Relaxed structures from a DFT study of interstitial Ga at the Lomer edge dislocation in Si (Fd-3m)

They can include metastable forms and reference structures, such as a clean host or a free molecule. Learned potentials proposed many of the starting structures, and made any amorphous part.

The defect in the dipole's cell (GaSi560, charge +1), relaxed in r2SCAN:
561
Lattice="19.118 -19.3038 -1.9265 19.1181 19.3038 1.9234 0 0 15.3992" pbc="T T T"
Si 29.18 -4.663 -0.07
Si 19.233 -17.232 -0.002
Si 21.241 -15.855 -0.003
Si 17.442 -15.801 -0.003
Si 15.892 -11.676 -0.002
Si 19.633 -11.728 -0.003
Si 23.463 -11.734 -0.004
Si 12.124 -11.559 -0.002
Si 25.438 -10.374 -0.007
Si 14.046 -10.294 -0.002
Si 17.78 -10.316 -0.003
Si 21.55 -10.339 -0.005
Si 8.273 -6.477 -0.002
Si 12.107 -6.475 -0.003
Si 15.809 -6.314 -0.004
Si 19.498 -6.2 -0.007
Si 23.343 -6.184 -0.014
Si 27.252 -6.109 -0.044
Si 31.252 -6.011 0.02
Si 10.189 -5.238 -0.003
Si 6.494 -5.025 -0.002
Si 13.886 -5.024 -0.003
Si 17.552 -4.814 -0.004
Si 21.351 -4.808 -0.006
Si 25.213 -4.752 -0.016
Si 33.354 -4.723 -0.009
Si 9.006 -1.244 -0.003
Si 11.384 -1.244 -0.002
Si 5.435 -0.761 -0.003
Si 14.959 -0.76 -0.004
Si 1.587 -0.698 -0.007
Si 18.818 -0.704 -0.005
Si 22.674 -0.662 -0.009
Si 35.98 -0.646 -0.018
Si 26.595 -0.542 -0.02
Si 18.905 -18.573 1.927
Si 17.606 -14.456 1.927
Si 21.407 -14.488 1.924
Si 19.551 -13.088 1.924
Si 23.401 -13.132 1.922
Si 15.834 -12.984 1.925
Si 10.191 -9.016 1.923
Si 14.042 -9.012 1.923
Si 17.771 -8.984 1.923
Si 21.535 -8.954 1.922
Si 25.421 -8.947 1.922
Si 29.297 -8.925 1.922
Si 8.261 -7.75 1.923
Si 12.119 -7.748 1.923
Si 15.882 -7.623 1.923
Si 19.61 -7.56 1.922
Si 23.446 -7.571 1.922
Si 27.342 -7.503 1.922
Si 10.193 -3.995 1.923
Si 6.601 -3.727 1.924
Si 13.787 -3.726 1.923
Si 17.337 -3.462 1.922
Si 28.478 -3.508 1.92
Si 21.101 -3.45 1.922
Si 24.899 -3.387 1.921
Si 33.74 -3.379 1.922
Si 8.512 -2.476 1.923
Si 11.875 -2.477 1.923
Ga 30.29 -2.151 1.915
Si 5.022 -2.093 1.924
Si 15.369 -2.093 1.922
Si 19.128 -2.049 1.922
Si 22.899 -2.02 1.922
Si 35.749 -2.006 1.921
Si 26.677 -1.909 1.921
Si 32.45 -1.459 1.922
Si 7.952 1.902 1.923
Si 12.443 1.901 1.923
Si 3.962 2.031 1.923
Si 16.438 2.029 1.923
Si 20.292 2.062 1.922
Si 24.089 2.106 1.922
Si 34.587 2.158 1.921
Si 27.642 2.458 1.921
Si 31.024 2.5 1.922
Si 10.197 3.12 1.923
Si 6.06 3.352 1.923
Si 14.336 3.351 1.923
Si 18.278 3.445 1.923
Si 22.104 3.467 1.923
Si 25.711 3.704 1.922
Si 32.95 3.74 1.921
Si 29.316 3.992 1.922
Si 8.254 7.488 1.922
Si 12.128 7.493 1.923
Si 16.033 7.58 1.923
Si 19.877 7.566 1.923
Si 23.616 7.616 1.922
Si 27.38 7.741 1.922
Si 10.188 8.933 1.921
Si 14.053 8.946 1.923
Si 17.954 8.962 1.923
Si 21.726 8.98 1.922
Si 25.457 9.005 1.922
Si 29.31 9.008 1.921
Si 23.687 12.989 1.92
Si 16.123 13.141 1.922
Si 19.991 13.105 1.92
Si 18.136 14.505 1.922
Si 21.942 14.489 1.922
Si 23.463 -11.733 3.848
Si 12.123 -11.559 3.849
Si 14.045 -10.294 3.849
Si 17.78 -10.316 3.85
Si 21.549 -10.339 3.849
Si 8.273 -6.477 3.849
Si 12.106 -6.475 3.849
Si 15.808 -6.314 3.85
Si 31.253 -6.011 3.823
Si 10.189 -5.238 3.849
Si 6.494 -5.025 3.849
Si 13.885 -5.024 3.849
Si 17.552 -4.814 3.848
Si 9.006 -1.244 3.849
Si 11.384 -1.244 3.849
Si 14.959 -0.76 3.849
Si 7.561 0.552 3.849
Si 12.832 0.552 3.849
Si 16.764 0.676 3.849
Si 28.135 1.194 3.826
Si 30.538 1.247 3.83
Si 10.195 4.58 3.849
Si 6.177 4.748 3.849
Si 14.213 4.749 3.849
Si 18.104 4.815 3.848
Si 21.921 4.82 3.848
Si 25.613 5.011 3.845
Si 29.314 5.236 3.847
Si 8.235 6.043 3.849
Si 12.154 6.046 3.848
Si 16.103 6.177 3.848
Si 19.97 6.2 3.848
Si 23.684 6.301 3.846
Si 27.391 6.467 3.847
Si 31.235 6.471 3.847
Si 21.728 10.316 3.847
Si 25.457 10.289 3.847
Si 14.056 10.381 3.848
Si 17.958 10.352 3.848
Si 16.04 11.742 3.848
Si 19.885 11.742 3.848
Si 23.616 11.678 3.847
Si 12.118 11.823 3.848
Si 22.172 15.84 3.848
Si 18.421 15.863 3.848
Si 20.391 17.266 3.848
Si 19.231 -17.233 3.855
Si 21.241 -15.856 3.85
Si 17.455 -15.784 3.871
Si 15.892 -11.676 3.851
Si 19.631 -11.728 3.85
Si 25.438 -10.374 3.851
Si 19.498 -6.199 3.851
Si 23.344 -6.183 3.856
Si 27.252 -6.108 3.887
Si 21.351 -4.807 3.85
Si 25.214 -4.751 3.858
Si 29.181 -4.662 3.912
Si 33.355 -4.723 3.852
Si 5.435 -0.761 3.851
Si 1.587 -0.698 3.855
Si 18.819 -0.704 3.851
Si 22.674 -0.662 3.853
Si 35.98 -0.645 3.86
Si 26.595 -0.542 3.864
Si 3.636 0.68 3.851
Si 20.625 0.72 3.85
Si 24.482 0.775 3.852
Si 34.262 0.892 3.912
Si 33.026 5.032 3.851
Si 32.196 -0.363 3.967
Si 18.871 -18.583 5.773
Si 21.406 -14.488 5.775
Si 17.61 -14.449 5.792
Si 19.554 -13.083 5.782
Si 23.402 -13.131 5.775
Si 15.828 -12.989 5.774
Si 10.19 -9.017 5.774
Si 14.04 -9.012 5.774
Si 17.769 -8.984 5.776
Si 21.534 -8.954 5.776
Si 25.414 -8.958 5.788
Si 29.302 -8.918 5.771
Si 8.26 -7.751 5.774
Si 12.118 -7.749 5.774
Si 15.881 -7.624 5.775
Si 19.609 -7.562 5.776
Si 23.445 -7.575 5.781
Si 27.33 -7.524 5.804
Si 10.192 -3.992 5.773
Si 6.588 -3.724 5.774
Si 13.798 -3.723 5.774
Si 17.371 -3.457 5.773
Si 21.187 -3.435 5.774
Si 25.123 -3.343 5.775
Si 33.498 -3.328 5.774
Si 29.284 -3.087 5.752
Si 8.506 -2.476 5.773
Si 11.88 -2.477 5.774
Si 4.999 -2.094 5.774
Si 15.388 -2.093 5.773
Si 19.176 -2.048 5.774
Si 23.023 -2.016 5.775
Si 35.605 -2.006 5.774
Si 27.017 -1.896 5.775
Si 31.62 -1.871 5.752
Si 7.951 1.902 5.775
Si 12.443 1.902 5.774
Si 3.961 2.031 5.777
Si 16.438 2.029 5.774
Si 20.291 2.062 5.775
Si 24.085 2.104 5.778
Si 34.609 2.18 5.83
Si 27.635 2.445 5.756
Si 31.012 2.476 5.771
Si 10.197 3.12 5.774
Si 6.059 3.352 5.775
Si 14.336 3.351 5.774
Si 18.277 3.446 5.774
Si 22.102 3.467 5.775
Si 25.71 3.699 5.763
Si 32.937 3.726 5.773
Si 29.312 3.979 5.764
Si 8.254 7.489 5.774
Si 12.128 7.494 5.773
Si 16.033 7.58 5.773
Si 19.877 7.566 5.773
Si 23.616 7.615 5.771
Si 27.38 7.741 5.772
Si 10.188 8.933 5.775
Si 14.053 8.947 5.773
Si 17.954 8.962 5.773
Si 21.727 8.98 5.772
Si 25.457 9.005 5.772
Si 29.309 9.008 5.772
Si 23.688 12.988 5.774
Si 16.123 13.141 5.774
Si 19.991 13.105 5.776
Si 18.137 14.504 5.774
Si 21.943 14.489 5.773
Si 19.215 -17.241 7.697
Si 21.228 -15.862 7.696
Si 17.411 -15.828 7.696
Si 15.887 -11.677 7.699
Si 19.638 -11.718 7.699
Si 23.462 -11.735 7.703
Si 12.118 -11.563 7.698
Si 25.437 -10.378 7.709
Si 14.04 -10.296 7.698
Si 17.777 -10.318 7.699
Si 21.554 -10.334 7.701
Si 8.273 -6.475 7.699
Si 12.109 -6.473 7.698
Si 15.816 -6.31 7.698
Si 19.515 -6.193 7.698
Si 23.379 -6.165 7.698
Si 27.336 -6.027 7.694
Si 31.274 -6.015 7.692
Si 10.191 -5.237 7.698
Si 6.492 -5.025 7.699
Si 13.891 -5.023 7.698
Si 17.565 -4.813 7.697
Si 21.378 -4.804 7.698
Si 25.269 -4.739 7.698
Si 33.346 -4.731 7.696
Si 29.309 -4.556 7.69
Si 9.004 -1.244 7.698
Si 11.383 -1.243 7.699
Si 5.423 -0.763 7.699
Si 14.966 -0.761 7.698
Si 1.559 -0.703 7.7
Si 18.832 -0.705 7.699
Si 22.702 -0.663 7.7
Si 35.928 -0.656 7.7
Si 26.648 -0.543 7.7
Si 31.984 -0.531 7.696
Si 7.554 0.55 7.699
Si 12.835 0.55 7.698
Si 3.62 0.674 7.699
Si 16.771 0.674 7.698
Si 20.64 0.716 7.698
Si 24.513 0.766 7.698
Si 34.129 0.784 7.699
Si 28.125 1.231 7.695
Si 30.509 1.241 7.694
Si 10.196 4.581 7.699
Si 6.177 4.748 7.7
Si 14.213 4.75 7.699
Si 18.103 4.816 7.698
Si 21.92 4.82 7.699
Si 25.613 5.006 7.69
Si 33.016 5.028 7.697
Si 29.311 5.225 7.693
Si 8.235 6.044 7.7
Si 12.154 6.047 7.699
Si 16.103 6.178 7.699
Si 19.97 6.201 7.698
Si 23.685 6.299 7.693
Si 27.391 6.462 7.695
Si 31.228 6.468 7.695
Si 21.73 10.313 7.699
Si 25.458 10.287 7.698
Si 14.052 10.389 7.692
Si 17.959 10.351 7.698
Si 16.043 11.741 7.699
Si 19.888 11.738 7.7
Si 23.617 11.676 7.698
Si 12.119 11.846 7.691
Si 22.134 15.845 7.698
Si 18.318 15.873 7.7
Si 20.332 17.259 7.698
Si 18.871 -18.583 9.621
Si 17.607 -14.452 9.602
Si 21.402 -14.493 9.619
Si 19.551 -13.087 9.613
Si 23.396 -13.14 9.62
Si 15.827 -12.991 9.621
Si 10.191 -9.016 9.623
Si 14.042 -9.011 9.622
Si 17.775 -8.981 9.621
Si 21.546 -8.947 9.623
Si 25.442 -8.927 9.621
Si 29.31 -8.911 9.621
Si 8.261 -7.75 9.623
Si 12.12 -7.748 9.622
Si 15.885 -7.623 9.622
Si 19.617 -7.559 9.621
Si 23.461 -7.564 9.622
Si 27.37 -7.471 9.621
Si 10.192 -3.992 9.623
Si 6.586 -3.724 9.623
Si 13.8 -3.722 9.623
Si 17.376 -3.457 9.622
Si 21.199 -3.434 9.622
Si 25.146 -3.339 9.621
Si 33.475 -3.333 9.621
Si 29.307 -3.095 9.621
Si 8.505 -2.476 9.623
Si 11.88 -2.476 9.623
Si 4.994 -2.096 9.623
Si 15.392 -2.094 9.622
Si 19.183 -2.049 9.622
Si 23.038 -2.018 9.622
Si 35.585 -2.014 9.621
Si 27.043 -1.895 9.621
Si 31.58 -1.887 9.621
Si 7.947 1.9 9.623
Si 12.445 1.901 9.623
Si 3.951 2.027 9.623
Si 16.44 2.028 9.622
Si 20.295 2.06 9.622
Si 24.094 2.1 9.622
Si 34.539 2.116 9.62
Si 27.625 2.467 9.621
Si 31.008 2.474 9.621
Si 10.196 3.119 9.623
Si 6.054 3.349 9.623
Si 14.337 3.351 9.623
Si 18.279 3.445 9.623
Si 22.107 3.463 9.622
Si 25.702 3.712 9.621
Si 32.928 3.724 9.621
Si 29.313 3.982 9.621
Si 8.258 7.492 9.624
Si 12.129 7.496 9.623
Si 16.031 7.584 9.621
Si 19.876 7.567 9.623
Si 23.619 7.61 9.622
Si 27.38 7.735 9.622
Si 10.194 8.939 9.624
Si 14.052 8.953 9.621
Si 17.954 8.963 9.623
Si 21.73 8.976 9.623
Si 25.458 9.001 9.622
Si 29.306 9.007 9.622
Si 23.685 12.99 9.622
Si 16.12 13.145 9.622
Si 19.986 13.108 9.623
Si 18.125 14.501 9.623
Si 21.937 14.488 9.623
Si 19.23 -17.235 11.54
Si 21.239 -15.859 11.544
Si 17.454 -15.786 11.523
Si 15.892 -11.677 11.544
Si 19.63 -11.73 11.542
Si 23.461 -11.737 11.538
Si 12.123 -11.56 11.546
Si 25.436 -10.38 11.533
Si 14.045 -10.295 11.545
Si 17.779 -10.317 11.544
Si 21.548 -10.342 11.541
Si 8.273 -6.475 11.548
Si 12.109 -6.473 11.547
Si 15.816 -6.311 11.546
Si 19.515 -6.193 11.546
Si 23.379 -6.165 11.545
Si 27.336 -6.027 11.549
Si 10.191 -5.238 11.547
Si 6.492 -5.025 11.547
Si 13.89 -5.023 11.547
Si 17.565 -4.814 11.546
Si 21.377 -4.805 11.545
Si 25.269 -4.739 11.544
Si 33.346 -4.731 11.547
Si 9.004 -1.244 11.547
Si 11.383 -1.243 11.548
Si 5.423 -0.763 11.547
Si 14.966 -0.761 11.546
Si 1.559 -0.703 11.547
Si 18.832 -0.705 11.546
Si 22.702 -0.663 11.544
Si 35.928 -0.656 11.541
Si 26.648 -0.543 11.543
Si 31.983 -0.531 11.546
Si 7.554 0.55 11.547
Si 12.835 0.55 11.547
Si 3.62 0.674 11.548
Si 16.771 0.675 11.546
Si 20.64 0.716 11.546
Si 24.513 0.766 11.546
Si 34.129 0.784 11.542
Si 28.125 1.231 11.547
Si 30.509 1.241 11.548
Si 10.197 4.581 11.547
Si 6.178 4.747 11.546
Si 14.214 4.75 11.547
Si 18.102 4.818 11.546
Si 21.92 4.82 11.545
Si 33.015 5.027 11.545
Si 29.31 5.224 11.549
Si 8.237 6.043 11.547
Si 12.155 6.047 11.547
Si 16.101 6.181 11.547
Si 19.97 6.2 11.546
Si 23.685 6.298 11.55
Si 27.391 6.461 11.548
Si 31.227 6.467 11.547
Si 21.729 10.314 11.546
Si 25.458 10.288 11.546
Si 14.056 10.387 11.548
Si 17.958 10.353 11.548
Si 16.041 11.743 11.548
Si 19.886 11.74 11.547
Si 23.616 11.677 11.546
Si 12.128 11.839 11.548
Si 22.127 15.844 11.547
Si 18.306 15.872 11.547
Si 20.322 17.256 11.547
Si 31.274 -6.015 11.55
Si 29.309 -4.556 11.553
Si 25.613 5.005 11.553
Si 27.329 -7.525 13.438
Si 34.608 2.179 13.411
Si 18.905 -18.574 13.468
Si 17.606 -14.456 13.467
Si 21.407 -14.488 13.469
Si 19.551 -13.088 13.469
Si 23.402 -13.132 13.468
Si 15.834 -12.985 13.47
Si 10.191 -9.017 13.472
Si 14.041 -9.012 13.471
Si 17.77 -8.985 13.469
Si 21.532 -8.958 13.465
Si 25.413 -8.96 13.454
Si 29.302 -8.918 13.472
Si 8.261 -7.751 13.472
Si 12.119 -7.749 13.471
Si 15.882 -7.624 13.47
Si 19.609 -7.563 13.468
Si 23.444 -7.578 13.46
Si 10.192 -3.992 13.472
Si 6.588 -3.724 13.472
Si 13.798 -3.723 13.471
Si 17.37 -3.458 13.47
Si 21.187 -3.435 13.469
Si 25.123 -3.343 13.467
Si 33.498 -3.328 13.468
Si 29.284 -3.087 13.49
Si 8.506 -2.476 13.472
Si 11.88 -2.477 13.472
Si 4.999 -2.095 13.473
Si 15.388 -2.093 13.471
Si 19.176 -2.048 13.47
Si 23.023 -2.016 13.468
Si 35.605 -2.006 13.468
Si 27.017 -1.896 13.468
Si 31.62 -1.871 13.49
Si 7.951 1.901 13.471
Si 12.444 1.901 13.471
Si 3.961 2.03 13.47
Si 16.438 2.029 13.471
Si 20.29 2.062 13.468
Si 24.084 2.104 13.466
Si 27.635 2.445 13.486
Si 31.012 2.476 13.472
Si 10.197 3.119 13.471
Si 6.059 3.35 13.471
Si 14.336 3.351 13.472
Si 18.276 3.447 13.47
Si 22.102 3.467 13.47
Si 25.71 3.699 13.48
Si 32.937 3.726 13.469
Si 29.312 3.978 13.479
Si 8.257 7.491 13.471
Si 12.129 7.495 13.472
Si 16.031 7.583 13.474
Si 19.877 7.566 13.472
Si 23.616 7.614 13.472
Si 27.38 7.74 13.47
Si 10.193 8.938 13.471
Si 14.052 8.952 13.474
Si 17.955 8.962 13.472
Si 21.727 8.979 13.471
Si 25.457 9.004 13.471
Si 29.309 9.007 13.471
Si 23.685 12.99 13.471
Si 16.119 13.145 13.473
Si 19.986 13.108 13.471
Si 18.125 14.501 13.472
Si 21.937 14.488 13.472
Si 32.196 -0.363 15.275
Si 34.262 0.891 15.33
Si 7.561 0.552 15.397
Si 12.832 0.552 15.396
Si 3.637 0.679 15.396
Si 16.764 0.676 15.395
Si 20.625 0.72 15.393
Si 24.482 0.775 15.392
Si 28.135 1.194 15.416
Si 30.538 1.247 15.414
Si 10.196 4.581 15.397
Si 6.178 4.748 15.396
Si 14.213 4.749 15.397
Si 18.103 4.816 15.397
Si 21.921 4.82 15.396
Si 25.613 5.01 15.398
Si 33.026 5.032 15.391
Si 29.314 5.236 15.396
Si 8.235 6.043 15.395
Si 12.154 6.046 15.397
Si 16.103 6.178 15.397
Si 19.97 6.2 15.397
Si 23.684 6.301 15.397
Si 27.391 6.467 15.396
Si 31.235 6.471 15.395
Si 21.729 10.315 15.396
Si 25.458 10.288 15.395
Si 14.051 10.389 15.403
Si 17.959 10.351 15.397
Si 16.043 11.741 15.396
Si 19.887 11.739 15.395
Si 23.617 11.677 15.395
Si 12.119 11.845 15.404
Si 22.134 15.844 15.396
Si 18.318 15.873 15.395
Si 20.332 17.259 15.396
